We ran r²SCAN on Hf4Ir7Si6 [Im-3m] and found that its wavelength (dip in reflectance) is 650 nm and its reflectance (dip in reflectance) is 46 %.

When ZrTi4Te8 [R-3m, #166] is calculated with r2SCAN+rVV10, the log moment slope with log volume is 1.97 and the hydrostatic bulk modulus is 48.1 GPa.

When Cs2CuCl3F [Immm, #71] is calculated with r2SCAN+rVV10, the electron mass (along a) is 0.53 m_e and the electron mass (along c) is 14 m_e.

When ScZr2ZnO [P4/mmm, #123] is calculated with r²SCAN, the plasma frequency is 3.50 eV, the rms Fermi velocity is 3.70 ×10⁵ m/s, the resistivity times mean free path is 16.2 ×10⁻¹⁶ Ω m², the lowest plasma frequency is 3.25 eV, the highest plasma frequency is 3.97 eV and the resistivity times mean free path along best axis is 12.5 ×10⁻¹⁶ Ω m².

When Ti2NbGa3 [Cmmm, #65] is calculated with r²SCAN, the states at the Fermi level per eV per atom of its element (Ti 3d) is 0.93, the states at the Fermi level per eV per atom of its element (Nb 4d) is 0.60, the states at the Fermi level per eV per atom of its element (Ga 4s) is 0.022 and the states at the Fermi level per eV per atom of its element (Ga 4p) is 0.12.

When RhBiSb [P21/c, #14] is calculated with r²SCAN, the field gradient Vzz (Rh) is 3.71 ×10²¹ V/m², the field gradient's asymmetry (Rh) is 0.84, the field gradient Vzz (Bi) is -27.1 ×10²¹ V/m², the field gradient's asymmetry (Bi) is 0.52, the quadrupole coupling size (Bi) is 276 MHz and the highest NQR line (Bi) is 45.0 MHz.

When BaSrPt2 [P-6m2] is calculated with r²SCAN, the formation energy is -0.9 eV per atom.

We ran r²SCAN on PbCd(SeO3)2 [R-3, #148] and found that its mean electron effective mass is 0.73 electron masses.

We ran r²SCAN on PtSiBi [C2/m] and found that its nearest neighbours (Pt–Si) is 2.40 Å and its nearest neighbours (Pt–Bi) is 2.85 Å.

When YMnFeSi2 [I-4m2, #119] is calculated with r²SCAN, the shear modulus is 82.0 GPa, the Young's modulus is 196 GPa, the Poisson ratio is 0.19, the density is 5.34 g/cm³, the hydrostatic bulk modulus is 107 GPa and the universal anisotropy index is 0.20.

We ran r2SCAN+rVV10 on Ca4SbNTe [Cmcm] and found that its energy above hull is 26 meV/atom, its cohesive energy is 4.18 eV/atom, its density is 3.90 g/cm³ and its formation energy with spin-orbit coupling is -1.473 eV/atom.

We ran r2SCAN+rVV10 on Rb3SmTb2Te6 [C2/m, #12] and found that its volume is 37 Å³ per atom.

When ScTa3Fe8 [R3m, #160] is calculated with r²SCAN, the shear modulus is 99.8 GPa, the Young's modulus is 252 GPa, the Poisson ratio is 0.26, the density is 10.5 g/cm³, the hydrostatic bulk modulus is 176 GPa and the universal anisotropy index is 0.15.

We ran r²SCAN on AgAl2 [P4/nmm, #129] and found that its nearest neighbours (Ag–Al) is 2.79 Å and its nearest neighbours (Al–Al) is 2.82 Å.

When RbLaCo2Cl8 [R-3, #148] is calculated with r2SCAN+U+rVV10 shifted to the HSE06 gap, the onset of direct absorption at 1 per μm is 4.59 eV, the calculated onset above band gap is 0.22 eV, the onset of direct absorption at 10 per μm is 5.50 eV, the direct absorption at 589 nm is 0.00 per μm and the efficiency of an ideal solar cell 0.5 μm thick by direct absorption is 0.0 %.

When PbTe2 [Pa-3] is calculated with r2SCAN+rVV10, the shear modulus is 6.4 GPa, the Young's modulus is 18.1 GPa, the Poisson ratio is 0.41, the density is 6.77 g/cm³, the hydrostatic bulk modulus is 35.0 GPa and the universal anisotropy index is 0.88.

When Na2LiZnCl5 [Cmc21] is calculated with r²SCAN, the r2SCAN gap without the coupling is 4.82 eV.

We ran r²SCAN on Sr2Zn4Sn3Bi [P-4m2] and found that its quadrupole coupling size (Bi) is 474 MHz and its highest NQR line (Bi) is 79.1 MHz.

When Nb2Cr3Mn [R-3m, #166] is calculated with r²SCAN, the permittivity at 633 nm (ε1) is 5.4 and the permittivity at 633 nm (ε2) is 37.

We ran r2SCAN+rVV10 on KNa2SbBr6 [R3, #146] and found that its electrons per atom (filled shells, K 3p) is 6.0, its band centre from the valence band top (filled shells, K 3p) is -12.32 eV, its electrons per atom (filled shells, Sb 5s) is 2.0, its band centre from the valence band top (filled shells, Sb 5s) is -7.31 eV, its electrons per atom (filled shells, Sb 5p) is 2.1 and its electrons per atom (filled shells, Br 4p) is 5.5.

We ran r²SCAN on Sc2Fe3Ga [R-3m] and found that its net magnetic moment is 0.0 μB per atom.

When Am(IO3)3 [P21/c, #14] is calculated with r²SCAN, the elastic constant (C46) is -1.0 GPa.

We ran r²SCAN on Ca2Pd4CuGa3 [P-4m2, #115] and found that its shear modulus is 24.5 GPa, its Young's modulus is 67.9 GPa, its Poisson ratio is 0.38, its density is 7.08 g/cm³, its hydrostatic bulk modulus is 97.0 GPa and its universal anisotropy index is 0.67.

We ran r²SCAN on Th2PuS3 [C2/m, #12] and found that its electrons per atom (filled shells, S 3p) is 4.2 and its band centre from the Fermi level (filled shells, S 3p) is -5.20 eV.

When NbPtGa2 [P4/mmm] is calculated with r²SCAN, the resistivity times mean free path along worst axis is 11.6 ×10⁻¹⁶ Ω m².

When NaCaP3O9 [P-1] is calculated with r²SCAN, the electron density of states mass is 0.53 m_e, the effective density of conduction states at 300 K is 9.7e+18 per cm³, the distance to the next conduction band is 1.63 eV, the hole mass is 6.2 m_e, the hole density of states mass is 7.5 m_e and the effective density of valence states at 300 K is 5.1e+20 per cm³.

When NaLi4ReO6 [C2/m] is calculated with r²SCAN, the mean electron effective mass is 2.50 electron masses.

We ran r2SCAN+U on Np2SnF11 [Ibam, #72] and found that its mean Bader basin volume (Np) is 17.7 Å³, its mean Bader basin volume (Sn) is 9.0 Å³ and its mean Bader basin volume (F) is 14.8 Å³.

When the 193Ir Mössbauer spectrum of FeRuIr2 [P4/mmm] is calculated with r²SCAN, the isomer shift against Ir metal (Ir) is 0.67 mm/s.

When BiXeF7 [P21/c, #14] is calculated with r2SCAN+rVV10, the volume is 17 Å³ per atom.

We ran r²SCAN on hexagonal HfRuP and found that its resistivity times mean free path along worst axis is 34.0 ×10⁻¹⁶ Ω m².

When Th2CuSi3 [P-6m2, #187] is calculated with r²SCAN, the formation energy is -0.7 eV per atom.